{"compound": "Ge", "space_group": "Fd-3m", "system": "ordered alloy with O on 1 of 16 Ge sites, neutral Ge15O cell of symmetry Imm2, in tension along [111], other stresses relaxed", "method": "r²SCAN", "remark": "the cell distorts with no load, and only one orientation of that was followed", "length of the most stretched Ge–Ge bond at 0% tensile strain [Å]": 2.461, "length of the most stretched Ge–Ge bond at 1% tensile strain [Å]": 2.478, "length of the most stretched Ge–Ge bond at 2.5% tensile strain [Å]": 2.503, "length of the most stretched Ge–Ge bond at 5% tensile strain [Å]": 2.549, "length of the most stretched Ge–Ge bond at 7.5% tensile strain [Å]": 2.601, "length of the most stretched Ge–Ge bond at 10% tensile strain [Å]": 2.660}